{"compound": "MnBiCu2Se4", "space_group": "I-42m, tetragonal", "method": "r2SCAN meta-GGA", "heat of formation [eV per atom]": -0.40}
{"compound": "SnTi2NbS8", "space_group": "P3m1, trigonal", "method": "rVV10", "heat of formation [eV per atom]": -1.10}
{"compound": "Sr3Ga2O6", "space_group": "I4/mmm", "method": "MACE-MPA-0 (machine-learned potential)", "heat of formation [eV per atom]": -2.55}
{"compound": "AgMo4", "space_group": "I4/m, tetragonal", "method": "rev-vdW-DF2", "remark": "doubtful: it includes the strain energy of another functional's geometry", "heat of formation [eV per atom]": 0.38}
{"compound": "Cu5La", "space_group": "F-43m, cubic", "method": "HSE06 hybrid DFT", "heat of formation [eV per atom]": -0.12, "observed": "Cu5La (P6/mmm): formation enthalpy -75.7 kJ/mol (298 K)"}
{"compound": "Ag2CuSn3", "space_group": "R-3c, rhombohedral", "method": "SevenNet-l3i5 (machine-learned potential)", "heat of formation [eV per atom]": 0.04}
{"compound": "NiRuCo4", "space_group": "P-6m2, hexagonal", "method": "MS-B86bl", "heat of formation [eV per atom]": 0.08}
{"compound": "Cr2NbZrGe2", "space_group": "P4mm, tetragonal", "method": "RPA@PBEsol", "remark": "doubtful: it includes the strain energy of another functional's geometry", "heat of formation [eV per atom]": -0.44}
{"compound": "MoTaHf4Zr2Ge4", "space_group": "I4mm, tetragonal", "method": "DFT (PBEsol)", "heat of formation [eV per atom]": -0.39}
{"compound": "Sn2Mn3O2", "space_group": "R-3m, rhombohedral", "method": "SCAN", "remark": "doubtful", "heat of formation [eV per atom]": -0.82}
{"compound": "Tl2ZnS2", "space_group": "Ibam", "method": "PET-OMAD-S (machine-learned potential)", "heat of formation [eV per atom]": -0.44}
{"compound": "Al2AgCuTe4", "space_group": "Aem2, orthorhombic", "method": "r2SCAN meta-GGA", "heat of formation [eV per atom]": -0.39}
{"compound": "Mg2TeO5", "space_group": "Cmcm", "method": "WC", "remark": "doubtful: it includes the strain energy of another functional's geometry", "heat of formation [eV per atom]": -1.87}
{"compound": "Mg6W", "space_group": "Fm-3m, cubic", "method": "DFT (PBEsol)", "heat of formation [eV per atom]": 0.36}
{"compound": "ordered Mg0.25Cd0.5Zn0.25Se", "space_group": "P1, triclinic", "method": "DFT (PBEsol)", "heat of formation [eV per atom]": -0.74}
{"compound": "V2Se5", "space_group": "Pmmn, orthorhombic", "method": "r2SCAN+rVV10", "heat of formation [eV per atom]": -0.41}
{"compound": "ordered BeGe0.5Si0.5As2", "space_group": "P1, triclinic", "method": "r2SCAN meta-GGA", "heat of formation [eV per atom]": -0.24}
{"compound": "Fe2Te", "space_group": "Cmcm", "method": "rVV10", "heat of formation [eV per atom]": 0.02}
{"compound": "Mn2PbF6", "space_group": "P-31m, trigonal", "method": "HSE06 hybrid DFT", "heat of formation [eV per atom]": -2.75}
{"compound": "CdBa3O4", "space_group": "Amm2, orthorhombic", "method": "SevenNet-0 (machine-learned potential)", "heat of formation [eV per atom]": -2.14}
{"compound": "ordered Hg0.2Zn0.8S0.4Se0.6", "space_group": "R3m, rhombohedral", "method": "vdW-DF-cx", "remark": "doubtful: it includes the strain energy of another functional's geometry", "heat of formation [eV per atom]": -0.58}
{"compound": "Al5AgCo4", "space_group": "P4/mmm, tetragonal", "method": "optB88-vdW", "remark": "doubtful: it includes the strain energy of another functional's geometry", "heat of formation [eV per atom]": -0.48}
{"compound": "Ni2CoRuSi8", "space_group": "R-3m, rhombohedral", "method": "HSE06 hybrid DFT", "remark": "doubtful: it includes the strain energy of another functional's geometry", "heat of formation [eV per atom]": -0.39}
{"compound": "NbBa3O5", "space_group": "Immm, orthorhombic", "method": "MS-PBEl", "remark": "doubtful: it includes the strain energy of another functional's geometry", "heat of formation [eV per atom]": -2.63}